When WC-type CMo (external pressure of 6 GPa) is calculated with GGA-PBE, the relative volume change is -1.659 %.

When β-tridymite SiO2 (space group P63/mmc) (-1% biaxial strain in the (11-20) plane) is calculated with non-SCC DFTB (tight binding), the ΔE vs. the undeformed cell is 2.424 meV atom⁻¹ and the direction-averaged in-plane stress σ_ip (positive for tension) is -2.379 GPa.

When cubic GeTe (space group Fm-3m) is calculated with LDA, the calculated minimum vertical band gap is 0.159 eV.

When C₄Si₂TaV₅ (space group No. 164) is calculated with LDA, the near-Fermi-level density of states (DOS, window half-width ≈ 0.4 eV) is 0.646 states/eV per atom.